{"formula": "Ga5BAs6", "sg": "P1, #1", "xc": "r²SCAN0", "calculated largest E_g near the Fermi energy [eV]": 1.833, "calculated energy of the lowest unoccupied state relative to the highest occupied state [eV]": 1.833}